Simulation summary

MoW (Cmme, orthorhombic), (110)-oriented surface, film 9.0 angstroms in thickness by DFT-PBEsol → density of states within about 0.2 eV of the Fermi level 0.820 states/eV per atom
Bi2CaO4 (Imma, orthorhombic), silicon dopant on a bismuth site (4-fold site), 1 out of 8 by DFT-r2SCAN (remark: doubtful) → net spin moment of the cell 0.086 μB, largest spin moment on one atom 0.010 μB
Fe2S3 (R-3c, rhombohedral), (0001)-oriented surface, film 9.3 angstroms in thickness by DFT-PBE (remark: doubtful) → density of states within about 0.4 eV of the Fermi level 0.973 states/eV per atom
Cs2NaLiSiO4 (P1) by DFT-HSE06 → theoretical band gap 4.8 eV
SiGeO4 (Cmmm, orthorhombic), gallium dopant on a germanium site, 1 out of 4 by PET-MAD-S 1.6 (machine-learned potential) → substitution energy 1.4 eV
GeSi7 (P-43m, cubic) by revPBE → theoretical widest gap near the Fermi level 0.460 eV, theoretical gap between filled and empty levels 0.460 eV
Zr4CN3 (Pm-3m, cubic) by DFT-PBEsol → elastic Debye temperature 691.4 K
NbTa2C3 (Immm, orthorhombic), (001)-oriented surface, film 9.5 angstroms in thickness by DFT-PBE → surface energy 3.3 J/m²
Al6Zn (R-3m, rhombohedral), neutral nitrogen interstitial defect, supercell size: 28 atoms by DFT-PBE → largest shift of a host atom 0.153 Å
Ca3PCl3 (Pm-3m) by PBE+D3(BJ) → theoretical widest gap near the Fermi level 1.834 eV, theoretical gap between filled and empty levels 1.834 eV
Ge5C (P-62m, hexagonal), neutral vacancy on the carbon sublattice, supercell size: 36 atoms by GFN1-xTB (tight binding) → density of states within about 0.4 eV of the Fermi level 0.203 states/eV per atom
AgCuNiSn (Pmm2), In substituting for Sn (site 2 of 2), 25% In by PW91 → density of states within about 0.4 eV of the Fermi level 0.437 states/eV per atom
Pb5SSe2Te2 (R3m, rhombohedral), (11-20)-oriented surface, film 6.6 angstroms in thickness by DFT-PBEsol → ionization energy 4.6 eV
AlAs, (110) slab, around 10 angstroms thick, outermost arsenic swapped out for nitrogen by DFT-PBE → mean distance to the nearest neighbour 2.175 Å, height between the outermost atoms 6.691 Å, distance from a replaced site to the nearest atom of the rest of the film 1.865 Å
V2NbTa3N6 (P321, trigonal) by vdW-DF-cx (remark: doubtful: it includes the strain energy of another functional's geometry) → energy of mixing from TaNbN2 and TaVN2 in the P321 structure 16.88 meV/atom
Sn2Sb2SeTe4 (Cm, monoclinic), (010)-oriented surface, film 12.2 angstroms in thickness by DFT-PBE → theoretical smallest direct gap 0.398 eV